- yttrium selenide YSe (Pm-3m): PBEsol density of states within about 0.2 eV of the Fermi energy 0.922 states/eV per atom, average v<sub>F</sub> 3.960 10⁵ m/s
- calcium niobium oxide CaNbO<sub>3</sub> (Pm-3m), same cell size and shape as CaVO<sub>3</sub>: r2SCAN density of states within about 0.2 eV of the Fermi energy 0.191 states/eV per atom
- Ni5Sn2 (P4/mmm), on the lattice of Pt5Sn2: mBEEF (remark: doubtful: the cell isn't fully relaxed) density of states within about 0.2 eV of the Fermi energy 0.687 states/eV per atom
- U<sub>2</sub>Ni<sub>2</sub>In intermetallic (P4/mbm), +2.4% biaxial strain in (001), no Poisson relaxation: r2SCAN density of states within about 0.2 eV of the Fermi energy 1.819 states/eV per atom, degree of spin polarisation around E<sub>F</sub> 60.83 %, max. atomic spin moment m<sub>s</sub> 1.963 Bohr magnetons
- lithium titanium tin oxide LiTiSn<sub>2</sub>O<sub>6</sub> (I4/m): HSE06 density of states within about 0.2 eV of the Fermi energy 0.173 states/eV per atom
- NbTa<sub>2</sub>Fe<sub>3</sub> intermetallic (P4/mmm): LDA density of states within about 0.2 eV of the Fermi energy 0.863 states/eV per atom, degree of spin polarisation around E<sub>F</sub> 54.28 %, Hill shear modulus 63.98 GPa, VRH-averaged elastic modulus E 176.9 GPa, stiffness matrix element C11 351.3 GPa, stiffness matrix element C12 198.7 GPa
- Co4Pt5Ni (P2/m): PBEsol density of states within about 0.2 eV of the Fermi energy 1.095 states/eV per atom, degree of spin polarisation around E<sub>F</sub> -56.76 %, max. atomic spin moment m<sub>s</sub> 1.839 Bohr magnetons
- indium oxide In<sub>3</sub>O (P6<sub>3</sub>22): MS0 density of states within about 0.2 eV of the Fermi energy 0.216 states/eV per atom
- TiRu<sub>2</sub>Ni intermetallic (P4/mmm): r2SCAN density of states within about 0.2 eV of the Fermi energy 0.927 states/eV per atom, average v<sub>F</sub> 4.146 10⁵ m/s, Hill shear modulus 106.0 GPa, VRH-averaged elastic modulus E 278.5 GPa, stiffness matrix element C11 357.8 GPa, stiffness matrix element C12 180.4 GPa
- lanthanum indium oxide La<sub>2</sub>InO<sub>2</sub> (I4/mmm), (001) plane strained biaxially by -0.8%: r2SCAN density of states within about 0.2 eV of the Fermi energy 0.838 states/eV per atom, energy relative to the unstrained structure 0.634 meV atom⁻¹, ⟨σ<sub>∥</sub>⟩ (tension positive) -0.902 GPa
- GeNSc<sub>3</sub> (Pm-3m), at 6 GPa: HSE12 density of states within about 0.2 eV of the Fermi energy 0.402 states/eV per atom
- sodium tantalum bismuth sulfide Na<sub>2</sub>TaBiS<sub>6</sub> (R-3): r2SCAN density of states within about 0.2 eV of the Fermi energy 0.487 states/eV per atom
- Al<sub>4</sub>GaN<sub>2</sub>Sb<sub>3</sub> (R3m): rSCAN density of states within about 0.2 eV of the Fermi energy 0.158 states/eV per atom
- zirconium telluride ZrTe<sub>2</sub> (P6<sub>3</sub>mc): HSE06+D3(BJ) density of states within about 0.2 eV of the Fermi energy 0.166 states/eV per atom
- FePt<sub>5</sub> intermetallic (C2/m): PBEsol density of states within about 0.2 eV of the Fermi energy 1.050 states/eV per atom, degree of spin polarisation around E<sub>F</sub> -8.40 %, max. atomic spin moment m<sub>s</sub> 3.130 Bohr magnetons
- Y4CoCuS2 (Amm2), -3% biaxial strain in the (001) plane: PBEsol density of states within about 0.2 eV of the Fermi energy 0.648 states/eV per atom, energy relative to the unstrained structure 25.34 meV atom⁻¹, ⟨σ<sub>∥</sub>⟩ (tension positive) -6.825 GPa